First-principles data

Formula	Symmetry	Theory	Result
Ca₄Sb₂Te	I4̄2d	r²SCAN+rVV10	B_0 42 GPa
Ca₁₁Au₄In₉	Cmmm	r2SCAN	nearest-neighbour Ca–Au distance 2.96 Å; NN In–In separation 3.05 Å; nearest-neighbour Au–In distance 3.07 Å; nearest-neighbour Ca–In distance 3.29 Å
C₁₇H₁₉Co	P2₁	HSE06	calculated E_g 3.5 eV
EuBiO2(NO3)	Cm	r2SCAN	ΔH_f -1.5 eV per atom
MoPd9Zn2	P4/mmm	r2SCAN	electronic DOS at the Fermi energy 0.67 per eV per atom
SrRhSb	Pnma	r2SCAN	interband ε_2 at 0.5 eV 62; interband ε_2 at 0.75 eV 39; interband ε_2 at 1 eV 26; interband ε_2 at 1.25 eV 14; interband ε_2 at 1.5 eV 8.6; interband ε_2 at 2 eV 6.6
RbKCrS3	C2/c	r²SCAN+rVV10 shifted to the HSE06 gap	RI at 589 nm (vibration direction 30° from a) 2.26; 589 nm refractive index for polarization 46° off the c-axis 2.48; RI at 589 nm (along b) 3.11
HfRh₂Pt	P4/mmm	r2SCAN	electronic DOS at the Fermi energy 0.57 per eV per atom
ScNbN2	P63/mmc	r2SCAN	stiffness matrix element C11 554 GPa; stiffness matrix element C12 154 GPa; stiffness matrix element C13 130 GPa; stiffness matrix element C33 576 GPa; stiffness matrix element C44 197 GPa
Sr₃Ca₁₂Mg	P4/mmm	r2SCAN	Sr-4d N(E_F) per eV per Sr atom 1.30; Ca-3d N(E_F) per eV per Ca atom 0.85
Ag₇In₂Ga₂	C2/m	r2SCAN	4s-projected electron count per Ga site in the occupied bands 1.4; barycentre of the filled part of the Ga 4s band referenced to the Fermi energy -5.95 eV; 4p-projected electron count per Ga site in the occupied bands 2.2; barycentre of the filled part of the Ga 4p band referenced to the Fermi energy -3.48 eV
RbMnRuCl₆	P312	HSE06	calculated E_g 1.9 eV